| formula | space group | case | method | remark | result |
|---|---|---|---|---|---|
| Ti6Al7 | R-3m | Zn substituting for Al (6-fold site), 1 in 28 | PBEsol | - | density of electronic states g(E) within roughly 0.4 eV on either side of the Fermi level 0.664 states/eV per atom |
| LiBaBiICl5 | P1, no. 1 | - | SevenNet-l3i5 (machine-learned potential) | - | formation energy -1.64 eV per atom |
| DyAgTe2 | P-421m, no. 113 | (100) face, 3.5 Å thick layer | PBEsol | - | γ_surf 0.55 J m⁻² |
| TaPt3 | Pmmn, no. 59 | - | HSE06 | - | computed E_gap 0.00 eV |
| L10 manganese aluminum | - | substitutional Fe impurity at the Al site, 1/16 substitution | HSE06 | - | density of electronic states g(E) within roughly 0.4 eV on either side of the Fermi level 0.388 states/eV per atom; near-EF spin polarization -38.36 %; largest local magnetic moment (spin contribution) 3.705 μB |
| La2Zn2CdGa2 | C2/m, no. 12 | - | HSE06 | - | density of electronic states g(E) within roughly 0.4 eV on either side of the Fermi level 0.453 states/eV per atom; energy relative to the composition-weighted average of La2Zn3Ga2 and La2Cd3Ga2 in their C2/m forms -25.06 meV atom⁻¹ |
| CuF3 (copper(III) fluoride) | - | two-dimensional structure | rMS-RPBEl | - | largest local magnetic moment (spin contribution) 1.125 μB |
| HfMoSn2Se8 | - | substitutional Bi impurity at the Sn site in a sheet, 1/6 substitution | r2SCAN | doubtful: a reported test of magnetic order or of stability may not show what is said of it | thickness d from the bottommost to the topmost atom 3.508 Å |